* Sn$_{3}$Ti$_{4}$CaO$_{12}$ in Pmmn: a learned potential, on slabs that it relaxed and DFT didn't mean surface energy of the equilibrium shape, from slabs that a learned potential relaxed and DFT didn't 0.90 J/m², share of the equilibrium shape on its main form of face, from slabs that a learned potential relaxed and DFT didn't 36 %, flatness of the equilibrium shape, from slabs that a learned potential relaxed and DFT didn't 1.22, elongation of the equilibrium shape, from slabs that a learned potential relaxed and DFT didn't 1.09, sphericity of the equilibrium shape, from slabs that a learned potential relaxed and DFT didn't 0.88
* Ba2Sr3O(O2)4 in C2/m: r²SCAN density 5.15 g/cm³, energy above competing phases 33 meV/atom, cohesive energy 4.69 eV/atom